Computed values

Ga4Te2SeS, neutral Ga vacancy (site 6 of 8) in a sheet, periodic cell with 32 atoms; HSE06 (remark: doubtful); workfunction: 5.35 eV
In2SbSe in P4/mmm, (110) surface, 11.9 Å film; LDA; workfunction: 4.64 eV
PdZn5 in Cmmm, (010) surface, 17.3 Å film; r2SCAN+SOC; workfunction: 4.52 eV
PdAuIn in R-3m, rhombohedral, (11-20) face, 4.4 Å thick layer; r2SCAN+SOC; workfunction: 4.48 eV
Nb2O2F3 in C2/c, monoclinic, (001) face, 5.4 Å thick layer; r2SCAN; workfunction: 4.65 eV
Co4NiAl5 in P4/mmm, tetragonal, (110) face, 6.0 Å thick layer; LDA; workfunction: 4.94 eV
Ta4W3Mo4 in C2/m, monoclinic, (110) face, 4.4 Å thick layer; HSE06; workfunction: 4.53 eV
BaLaSi2 in Cmcm, orthorhombic, (100) face, 6.8 Å thick layer; PBEsol; workfunction: 3.12 eV
MgYPd4Sn2 in R-3m, rhombohedral, (11-20) face, 9.2 Å thick layer; PBEsol; workfunction: 3.87 eV
Nb3WMo2, (010)-oriented slab, ~8 Å slab cut parallel to {100} of the tetragonal parent structure, with Ta occupying the outermost Mo sites; HISS; workfunction: 3.76 eV
MgScRhPd in F-43m, cubic, (110) face, 4.5 Å thick layer; BLYP; workfunction: 3.17 eV
NbPtSi in Pnma, orthorhombic, (110) face, 4.9 Å thick layer; PBEsol; workfunction: 4.77 eV